Computed values

Rh-Pd compound Rh2Pd in P-3m1, (0001) slab, 6.6 Å film | r²SCAN | surface energy: 2.48 J/m2
ScRhCuAl in F-43m, (110) surface, 6.5 Å film | LDA (remark: doubtful: it includes the strain energy of another functional's geometry) | surface energy: 1.64 J/m2
magnesium yttrium germanide (MgYGe) in I4/mmm, (0 0 1) slab, 22.7 Å film | AM05 | surface energy: 1.00 J/m2
Ga5P2Sb3 (1 0 0) surface in Imm2, 8.3 Å film | r²SCAN+D3(BJ)-ATM | surface energy: 0.72 J/m2
iron aluminum silicide (Fe2AlSi) in P4/mmm, (1 1 0) slab, 15.7 Å film | PBEsol | surface energy: 2.48 J/m2
Ti-Ta-Ni compound Ti2TaNi in P4/mmm, (1 1 0) slab, 8.4 Å film | r²SCAN+rVV10 (remark: doubtful: it includes the strain energy of another functional's geometry) | surface energy: 2.42 J/m2
Y-Pt-Au compound Y5PtAu4 in P4/mmm, (1 0 1) slab, 6.9 Å film | r²SCAN | surface energy: 1.25 J/m2
La-Ag-Zn-Al compound La4AgZn2Al in R-3m, (10-10) slab, 4.6 Å film | r²SCAN | surface energy: 0.92 J/m2
Ir-Pt-Ni-Al compound Ir2PtNiAl4 in P4mm, (1 1 0) slab, 6.2 Å film | r²SCAN+rVV10 | surface energy: 2.12 J/m2
francium ruthenium fluoride (FrRuF6) in R-3m, (11-20) slab, 12.2 Å film | r²SCAN | surface energy: 0.09 J/m2
yttrium iridium germanide (YIrGe) in Pnma, (0 1 0) slab, 8.5 Å film | PET-MAD-S 1.6 (machine-learned potential) | surface energy: 1.65 J/m2
LaAgZn2 in Pnma, (001) surface, 15.3 Å film | HSE06 (remark: doubtful: it includes the strain energy of another functional's geometry) | surface energy: 0.88 J/m2